First-principles data

r²SCAN run on rhombohedral Ag3CuO2 [R-3m, #166] finished: cell length a = 6.967 angstrom